Formula & System & Method & Remark & Result \\
\hline
OH-terminated amorphous SiO$_{2}$ (4.1 OH nm⁻²) & reaction O-H* + AlEt3 → O-AlEt2* + C2H6 (AlEt3 = triethylaluminium), surface cell area 1.45 nm², p = 10 Pa & transition-state theory on ωB97M-V//r2SCAN+rVV10 & r2SCAN+rVV10 missed its lab check on sticking probabilities; one patch of a glass that a learned potential made; the slab has a lower form & base-10 logarithm of the per-site net rate in s⁻¹ at 150 °C, assuming no competing reactions 4.4; base-10 logarithm of the per-site net rate in s⁻¹ at 250 °C, assuming no competing reactions 4.3; base-10 logarithm of the per-site net rate in s⁻¹ at 350 °C, assuming no competing reactions 4.2; base-10 logarithm of the per-site net rate in s⁻¹ at 450 °C, assuming no competing reactions 3.7 \\
amorphous Si$_{3}$N$_{4}$ surface with 4.3 NH$_{2}$ nm⁻² and 4.3 NH nm⁻² & reaction [C2H3O2]* + Ru(chd)(CO)3 → [C2H3O2]Ru(chd)(CO)2* + CO (Ru(chd)(CO)3 = tricarbonyl(1,3-cyclohexadiene)ruthenium) at a full inhibitor layer of acetic acid (bound by AcOH + NH2* → C2H3O2* + NH3; 4.3 per nm²), less one molecule per cell,, surface cell area 1.16 nm², p = 10 Pa & transition-state theory on optB88-vdW//r2SCAN+rVV10 & not checked against measurements; from a constrained structure, not a true saddle; its edge-sharing tetrahedra may be unusually reactive; one patch of a glass that a learned potential made; the separated products may be too high; the slab has a lower form; with estimated vibrations & base-10 logarithm of the per-site net rate in s⁻¹ at 150 °C, assuming no competing reactions -12.0; base-10 logarithm of the per-site net rate in s⁻¹ at 250 °C, assuming no competing reactions -9.7; base-10 logarithm of the per-site net rate in s⁻¹ at 350 °C, assuming no competing reactions -8.2 \\
clean (0001) surface of ruthenium & reaction Hf(NMe2)4 → C8H23HfN4* + H* (by C-H scission; Hf(NMe2)4 = tetrakis(dimethylamido)hafnium) at a full inhibitor layer of butanethiol (bound by BuSH → C4H9S* + ½ H2; 5.7 per nm²), less one molecule per cell,, surface cell area 1.57 nm², p = 10 Pa & transition-state theory on optB88-vdW//r2SCAN+rVV10 & not checked against measurements; a product has no bond to the surface, and might desorb; an unconfirmed saddle; assumes that the H is carried off; with estimated vibrations & base-10 logarithm of the per-site net rate in s⁻¹ at 150 °C, assuming no competing reactions -21.9; base-10 logarithm of the per-site net rate in s⁻¹ at 250 °C, assuming no competing reactions -19.0; base-10 logarithm of the per-site net rate in s⁻¹ at 350 °C, assuming no competing reactions -17.0 \\